DFT results

CH₃NC(CH₃)O(ads) → CH₃C(O)NCH₂(ads) + H(ads) on the Ir(111) surface | harmonic transition-state theory on r²SCAN+rVV10//rev-vdW-DF2 (remark: the same calculation in rev-vdW-DF2 missed its lab check on barriers) | 200 °C forward rate constant, log10(k/s⁻¹): 5.2 | 300 °C forward rate constant, log10(k/s⁻¹): 6.5 | 400 °C forward rate constant, log10(k/s⁻¹): 7.3 | base-10 logarithm of the per-site reverse rate constant in s⁻¹ at 300 °C and unit coverages: 4.5
the reaction SiI3* → SiI2* + I* on Mo(110) | harmonic transition-state theory on optB88-vdW//rev-vdW-DF2 (remark: the same calculation in rev-vdW-DF2 missed its lab check on barriers; a reactant or product has no intact minimum; further bonds break past the saddle) | 200 °C forward rate constant, log10(k/s⁻¹): 12.2 | 300 °C forward rate constant, log10(k/s⁻¹): 12.3 | 400 °C forward rate constant, log10(k/s⁻¹): 12.3